Simulation summary

According to mBEEF, hexagonal Au₂Sb (P6₃/mmc) has a DOS near EF (about ±0.2 eV) of 0.335 states/eV per atom.